Simulation summary

At the r²SCAN level, a neutral iridium-on-copper antisite (IrCu) in Ir3Cu [P4/mmm] (Cu-rich limit, 32-atom supercell) shows a ΔEf of 0.25 eV.
At the r²SCAN level, a neutral cesium monovacancy (VCs) (site 1 of 3) in Cs4H3Br [Pmmm] (supercell size: 32 atoms, reference: pure elements) shows a ΔEf of 3.00 eV.
At the GGA-PBEsol level, a neutral Pt vacancy in Mg3Y3Pt2Al [P31m] (54-atom cell, from the pure elements) shows a ΔEf of 2.87 eV.
At the DFT-LDA level, a neutral tellurium monovacancy (VTe) in NbTeBr3 [P2/c] (supercell size: 40 atoms, reference: pure elements) (remark: doubtful: it includes the strain energy of another functional's geometry) shows a ΔEf of 1.00 eV.
At the MS-PBEl level, a neutral silicon monovacancy (VSi) (next to 4 Ge) in Ge4Si3C3 [Cm] (supercell size: 30 atoms, reference: pure elements) (remark: doubtful: the cell isn't fully relaxed) shows a ΔEf of -1.10 eV.
At the r²SCAN level, a neutral iron monovacancy (VFe) in LaFe3B4O12 [R32] (supercell size: 40 atoms, reference: pure elements) (remark: not the ground state) shows a ΔEf of 8.06 eV.
At the HSE level, a neutral Pd interstitial in K2PdF6 [P-3m1] (27-atom cell, from the pure elements) (remark: doubtful: it includes the strain energy of another functional's geometry) shows a ΔEf of 1.60 eV.
At the PET-OMat-S (machine-learned potential) level, a neutral In vacancy (6-fold site) in MnSnIn4S8 [R3m] (28-atom cell, from the pure elements) (remark: not the ground state) shows a ΔEf of 1.82 eV.
At the SevenNet-l3i5 (machine-learned potential) level, a neutral Lu vacancy in KLuO2 [P63/mmc] (32-atom cell, from the pure elements) shows a ΔEf of 12.61 eV.
At the GGA-PBEsol level, a neutral tin-on-hafnium antisite (SnHf) (14-fold site) in Hf5Sn4 [P63/mcm] (Hf-rich limit, 36-atom supercell) shows a ΔEf of 2.81 eV.
At the r²SCAN level, a neutral zirconium monovacancy (VZr) in Zr4Ru [I4/m] (Ru-rich limit, 25-atom supercell) shows a ΔEf of 2.18 eV.
At the DFT-LDA level, a neutral phosphorus monovacancy (VP) (site 2 of 4) in InAlPSb [Cm] (supercell size: 32 atoms, reference: pure elements) (remark: doubtful: it includes the strain energy of another functional's geometry) shows a ΔEf of 3.22 eV.
At the GGA-PBEsol level, a neutral barium-on-calcium antisite (BaCa) in BaSr4Ca4 [I4/mmm] (supercell size: 27 atoms, reference: pure elements) shows a ΔEf of 0.07 eV.
At the PBEsol+D3(BJ) level, a neutral phosphorus-on-gallium antisite (PGa) (site 7 of 8) in Ga4PAs3 [P3m1] (supercell size: 48 atoms, reference: pure elements) (remark: doubtful: it includes the strain energy of another functional's geometry) shows a ΔEf of 2.35 eV.
At the GGA-PBEsol level, neutral interstitial lanthanum (La_i) in La2Ru3CoGa4 [P-4m2] (supercell size: 30 atoms, reference: pure elements) shows a ΔEf of 2.96 eV.
At the r²SCAN level, neutral interstitial helium (He_i) in Al2TaNbO8 [Cm] (supercell size: 36 atoms, reference: pure elements) shows a ΔEf of 0.18 eV.